Computed values

ωB97X-D3(BJ) gives the protolytic elimination of HF from Pt(NH$_2$)F$_5$ + NH$_3$ to form Pt(NH$_2$)$_2$F$_4$ in the gas phase (remark: spin-contaminated; a species has a lower, rearranged form) a Pt-N bond length in the first product (bond formed by the reaction) of 1.92 Å, a MBO of the newly formed Pt–N bond in product 1 of 0.96 and a first product's Hirshfeld charge on platinum of 0.76 e.